| Formula | System | Theory | Remark | Result |
|---|---|---|---|---|
| the transition state of the gas-phase protolysis NbF5 + HCOOH → Nb(HCOO)F4 + HF | singlet path | ωB97X-D3(BJ) | - | d(H–F) of the forming bond 0.97 Å; Mayer bond order of the incipient H···F bond 0.84 |
| a Ga dangling bond (backed by three N) near the interface of SiO2 on the polar faces of GaN | 0.7 Å into the GaN from interface 1, the Ga face, (0001), of GaN against SiO2, total charge 0, reaction: among the atoms of Ga• + HF, a step that breaks N-Ga, Ga-F and O-H and forms Ga-H, Ga-F and Ga-O | DFT-HSE06 | one path at one site in one model; a more direct path may be much lower; more than one step, with one saddle converged; not checked against measurements | energy at the top of the minimum-energy path relative to the unreacted neutral dangling bond and isolated HF 0.80 eV |
| aqueous oxidation of the Si-Si bond of Si(OH)F-Si on an edge of a ten-atom cage cut from silicon and capped with H, as on a (100) face (a cluster model of silicon) by peracetic acid | reactants plus 3 explicit H2O, etchant conc. 1 M, multistep oxidative route | ωB97M-V/C-PCM//B3LYP-D4 | this method missed its lab check; the change with temperature is unreliable | log10 of the per-bond transition state theory rate in s⁻¹ at 80 °C in 1 M etchant -1.9 |
| low-density a-InGaZnO<sub>4</sub> (ρ = 4.75 g/cm³) | Ga atom (bonded to 4 O; 3.16 Å from the defect) at an O vacancy (charge +2; the missing O was bonded to 1 In and 2 Ga; nearest metals In at 2.0 Å, Ga at 2.7 Å, Ga at 3.0 Å, Ga at 3.2 Å and Ga at 3.7 Å) | LAK on r²SCAN geometries | such values missed their lab check; a learned potential made the glass; includes a lasting rearrangement of the glass | ⁷¹Ga QCC (C_Q) 21.9 MHz |